Calculated properties

r2SCAN+rVV10 predicts that orthorhombic SnTe (Pnma) has a first-shell Te bond distance (max.) of 2.988 angstrom.
r2SCAN gives orthorhombic CdHg4Se3STe (C222_1) a first-shell Te bond distance (max.) of 2.813 angstrom.
r2SCAN gives triclinic BaAg2SnSe3Te (P1) (-3% (001) biaxial strain) a first-shell Te bond distance (max.) of 3.029 angstrom and a strain perpendicular to the (001) plane of 2.214 %.
r2SCAN gives orthorhombic Bi2TeO6 (Cmce) (uniaxial strain ε = -1% along [010]) a first-shell Te bond distance (max.) of 1.959 angstrom and a strain averaged over the two transverse directions of 0.213 %.
r2SCAN predicts that monoclinic Ba3SrPd4Te4 (C2) (-0.75% (010) biaxial strain) has a first-shell Te bond distance (max.) of 2.730 angstrom and a strain perpendicular to the (010) plane of 0.577 %.
r2SCAN predicts that Cu2CdGeSe2Te2 (Fmm2) (-0.8% uniaxial strain along [100]) has a first-shell Te bond distance (max.) of 2.809 angstrom and a strain averaged over the two transverse directions of 0.264 %.
r2SCAN gives monoclinic Pb3SnTe4 (C2/m) (+1% (001) biaxial strain) a first-shell Te bond distance (max.) of 3.294 angstrom and a strain perpendicular to the (001) plane of -0.632 %.
r2SCAN predicts that orthorhombic Lu4AsTe3 (Cmmm) (at p = 0.5 GPa) has a first-shell Te bond distance (max.) of 3.212 angstrom and a dilatation ΔV/V of -0.643 %.
HSE06 predicts that Pb2Mg6Se4Te3S (Fmm2) (-1% biaxial strain in the (001) plane) has a first-shell Te bond distance (max.) of 3.059 angstrom and a strain perpendicular to the (001) plane of 1.316 %.
HSE06 gives K2In2S3Te (C2) (+1% biaxial strain in the (010) plane) a first-shell Te bond distance (max.) of 2.805 angstrom and a strain perpendicular to the (010) plane of -0.748 %.
r2SCAN gives monoclinic Ir3Se2Te4 (C2/m) (uniaxial strain ε = +0.75% along [100]) a first-shell Te bond distance (max.) of 2.872 angstrom and a strain averaged over the two transverse directions of -0.239 %.
HSE06 gives orthorhombic Mg2CdS2Te (Cmc2_1) (+4.5% (001) biaxial strain) a first-shell Te bond distance (max.) of 2.895 angstrom and a strain perpendicular to the (001) plane of -4.118 %.
r2SCAN gives triclinic Pd2TeSeS2 (P1) (+1% (001) biaxial strain) a first-shell Te bond distance (max.) of 2.594 angstrom and a strain perpendicular to the (001) plane of -1.710 %.
HSE06 predicts that monoclinic SbAs3Te6 (P2_1/m) (+3.6% (001) biaxial strain) has a first-shell Te bond distance (max.) of 3.536 angstrom and a strain perpendicular to the (001) plane of -5.199 %.
r2SCAN+rVV10 predicts that Mo4Te7Se (Cm) (-1.2% biaxial strain in the (100) plane) has a first-shell Te bond distance (max.) of 2.725 angstrom and a strain perpendicular to the (100) plane of 0.651 %.
r2SCAN gives orthorhombic BeZnSeTe (Pmm2) (-3% (010) biaxial strain) a first-shell Te bond distance (max.) of 2.555 angstrom and a strain perpendicular to the (010) plane of 2.033 %.